Computed values

| compound | space group | functional | result |
|---|---|---|---|
| Hf₃Ti₂As₃ | P6₃/mcm, No. 193 | r2SCAN | quadrupole coupling size (Ti) 11.2 MHz; highest NQR line (Ti) 2.39 MHz; field gradient Vzz (As) 5.13 ×10²¹ V/m²; field gradient's asymmetry (As) 0.22; quadrupole coupling size (As) 38.6 MHz; highest NQR line (As) 19.4 MHz |
| Np₃P₄ | I-43d, No. 220 | r2SCAN | field gradient Vzz (P) -0.95 ×10²¹ V/m²; field gradient's asymmetry (P) 0.00 |
| FeTaNbO₆ | P4₂nm, No. 102 | r²SCAN+U | electron density of states mass 2.3 m_e; effective density of conduction states at 300 K 8.5e+19 per cm³; distance to the next conduction band of its spin 0.05 eV; hole mass 23 m_e; hole density of states mass 26 m_e; effective density of valence states at 300 K 3.3e+21 per cm³ |
| Rh₄Zn₃Ge | P4/mmm, No. 123 | r2SCAN | plasma frequency 5.66 eV; rms Fermi velocity 7.63 ×10⁵ m/s; resistivity times mean free path 12.4 ×10⁻¹⁶ Ω m²; lowest plasma frequency 5.46 eV; highest plasma frequency 5.76 eV; resistivity times mean free path along best axis 12.0 ×10⁻¹⁶ Ω m² |
| Li₂Pb₉(P₄O₁₃)₂(P₂O₇)₂ | P-1, No. 2 | r2SCAN | nearest neighbours (P–O) 1.49 Å; nearest neighbours (Li–O) 1.94 Å; nearest neighbours (Pb–O) 2.36 Å |
| Li₂CoW₂O₈ | P-1, No. 2 | r²SCAN+U | Neel temperature 7.2 K; mean field temperature 13 K; Curie Weiss temperature -12 K; magnon bandwidth 2.4 meV; fastest magnon speed 1.8 km/s; slowest magnon speed 0.27 km/s |
| Ti₂WGa | P4/mmm, No. 123 | r2SCAN | reflectance (450 nm) 55 %; reflectance (550 nm) 51 %; reflectance (633 nm) 54 %; reflectance (650 nm) 55 % |
| RbKCa2Sb2 | P4mm | r²SCAN+rVV10 | formation energy -0.98 eV/atom |
| PrSn₂ | Cmmm, No. 65 | r2SCAN | interband ε2 (3 eV) 15; interband ε2 (5 eV) 8.6 |
| LaPoI | Pmmn, No. 59 | r²SCAN+rVV10 | hole mass (along a) 0.48 m_e; hole mass (along b) 0.75 m_e; hole mass (along c) 4.5 m_e |
| Mg₂Cu₄Au₃ | C2/m, No. 12 | r2SCAN | interband ε2 (3 eV) 7.7; interband ε2 (5 eV) 4.1 |
| AuSnSe₂ | R-3m, No. 166 | r2SCAN | formation energy -0.20 eV/atom |
| BaZnIn₂Sn | I4mm, No. 107 | r2SCAN | states at the Fermi level 0.21 per eV per atom |
| CaRhPtGa₂ | I-4m2, No. 119 | r2SCAN | width of hyperbolic range 0.00 eV; mean interband ε2 from 800 to 2500 nm 27 |
| BiCdS₂Br | C2/m, No. 12 | r²SCAN shifted to the HSE06 gap+SOC | refractive index at 589 nm (at 38° from c) 2.89; refractive index at 589 nm (at 39° from a) 3.27; refractive index at 589 nm (along b) 3.44 |
| Ca₂La₄Sb₃N₂ | I4/mmm, No. 139 | r²SCAN+rVV10 | field gradient Vzz (Ca) -5.34 ×10²¹ V/m²; field gradient's asymmetry (Ca) 0.00; quadrupole coupling size (Ca) 5.26 MHz; highest NQR line (Ca) 1.13 MHz; field gradient Vzz (La) -24.8 ×10²¹ V/m²; field gradient's asymmetry (La) 0.41 |
| C₁₃H₁₄Br₂ | P-1, No. 2 | r²SCAN+rVV10 | volume 10.4 Å³/atom |
| RbAuNpS₃ | Cmcm, No. 63 | r²SCAN+rVV10 | other spins edge below the valence band top 0.28 eV; other spins edge above the conduction band bottom 0.76 eV |
| Na₅AmO₆ | C2/m, No. 12 | r2SCAN | formation energy -1.89 eV/atom |
| BaCu12Si6 | R-3m | r2SCAN | states at the Fermi level per eV per atom of its element (Ba 5d) 0.29; states at the Fermi level per eV per atom of its element (Cu 3d) 0.10; states at the Fermi level per eV per atom of its element (Si 3p) 0.45 |
| C₁₄H₉Cl₂N | P-1, No. 2 | r²SCAN+rVV10 | nearest neighbours (C–H) 1.08 Å; nearest neighbours (C–N) 1.30 Å; nearest neighbours (C–C) 1.36 Å; nearest neighbours (C–Cl) 1.75 Å |
| LaPd₂Ga₃ | P6/mmm, No. 191 | r2SCAN | permittivity at 633 nm (ε1) -8.7; permittivity at 633 nm (ε2) 15 |
| Eu₂PI | R-3m, No. 166 | r²SCAN+rVV10 | electrons per atom (filled shells, Eu 5d) 1.5; electrons per atom (filled shells, Eu 4f) 6.9; band centre from the Fermi level (filled shells, Eu 4f) -0.25 eV; electrons per atom (filled shells, P 3p) 3.9; band centre from the Fermi level (filled shells, P 3p) -2.25 eV; electrons per atom (filled shells, I 5p) 5.2 |
| ScMg₄Cu₅ | P4/mmm, No. 123 | r2SCAN | reflectance (450 nm) 67 %; reflectance (550 nm) 70 %; reflectance (633 nm) 72 %; reflectance (650 nm) 73 % |
| Sr₂InNpO₆ | P2₁/c, No. 14 | r²SCAN+U | mean Bader charge (Sr) 1.62 e; mean Bader charge (In) 1.96 e; mean Bader charge (Np) 2.64 e; mean Bader charge (O) -1.31 e |
| GaSb | P4₂/mnm, No. 136 | r²SCAN+rVV10 | nearest neighbours (Ga–Sb) 2.63 Å |
| C₁₇H₉Cl₂NO₃Pb | P-1, No. 2 | r²SCAN+rVV10 | volume 11.2 Å³/atom |
| sillenite Bi₁₂ZnO₂₀ | - | r2SCAN | mean Bader charge (Bi) 1.91 e; mean Bader charge (Zn) 1.27 e; mean Bader charge (O) -1.21 e |
| ordered Cd₀.₅Zn₀.₅O | P2₁, No. 4 | r2SCAN | elastic constant (C46) 0.3 GPa |
| Na₃LiZnFeO₆ | C2, No. 5 | r²SCAN+U | mean electron effective mass 28.00 m_e |
| Zr₅BN₄ | I4/m, No. 87 | r2SCAN | unscreened plasma energy of free electrons 5.72 eV; least unscreened plasma energy over polarisations 5.28 eV; lowest plasmon 14.35 eV; plasmonic quality −ε1/ε2 at 633 nm 0.47; sunlight absorbed by an opaque piece 40 %; daylight through a 10 nm film 57 % |
| Cs₂FeCuH₆ | P-3m1, No. 164 | r2SCAN | calculated least direct gap 1.05 eV |